## ReFeB2 (space group Amm2)
optB88-vdW results
density of states within about 0.2 eV of the Fermi level: 0.615 states/eV per atom
mean Fermi velocity: 3.313 10⁵ m/s
spin polarisation near the Fermi level: -39.88 %
largest spin moment on one atom: 1.475 μB

## tetragonal In4CuNi (space group P4/mmm, No. 123), at 6 GPa
TM results
density of states within about 0.2 eV of the Fermi level: 0.326 states/eV per atom

## Mg4ScAg (space group P4/mmm)
SCAN results
density of states within about 0.2 eV of the Fermi level: 0.635 states/eV per atom

## tetragonal Al4Ru5Ta (space group P4/mmm, No. 123)
DFT (PBEsol) results
density of states within about 0.2 eV of the Fermi level: 0.585 states/eV per atom
shear modulus (Hill average): 117.3 GPa
Young's modulus (Hill average): 300.2 GPa
elastic constant C11: 374.6 GPa
elastic constant C12: 156.1 GPa
elastic constant C13: 153.2 GPa

## tetragonal PdLa2Mg2 (space group I4/mmm, No. 139), +3% biaxial strain in the (001) plane
BEEF-vdW results
remark: doubtful
density of states within about 0.2 eV of the Fermi level: 0.996 states/eV per atom

## monoclinic AuTe2S (space group Cm, No. 8)
optB88-vdW results
density of states within about 0.2 eV of the Fermi level: 0.359 states/eV per atom
mean Fermi velocity: 5.823 10⁵ m/s
Drude plasma energy (mean over directions): 3.777 eV
resistivity times mean free path, ρλ (mean over directions): 23.86 10⁻¹⁶ Ω m²

## hexagonal Ti2S (space group P6_3/mmc, No. 194), on the lattice of Ti2Se
optB88-vdW results
density of states within about 0.2 eV of the Fermi level: 0.871 states/eV per atom

## orthorhombic AlWS4 (space group Cmmm, No. 65)
r2SCAN-L results
density of states within about 0.2 eV of the Fermi level: 0.601 states/eV per atom

## trigonal MoTaSe2Te2 (space group P3m1, No. 156), +1.6% biaxial strain in the (0001) plane, other dimensions held
r2SCAN+rVV10 results
density of states within about 0.2 eV of the Fermi level: 0.481 states/eV per atom
energy relative to the unstrained cell: 6.874 meV/atom
mean in-plane stress, positive in tension: 2.781 GPa

## hexagonal Ga3Co2Ti3 (space group P-62m, No. 189)
BLYP results
density of states within about 0.2 eV of the Fermi level: 0.584 states/eV per atom

## CaYSb (space group P4/nmm), on the lattice of CaScSb
hybrid DFT (HSE06) results
density of states within about 0.2 eV of the Fermi level: 0.218 states/eV per atom

## tetragonal Tl5CuY (space group P4/mmm, No. 123), on the lattice of YCuIn5
WC results
remark: doubtful
density of states within about 0.2 eV of the Fermi level: 0.492 states/eV per atom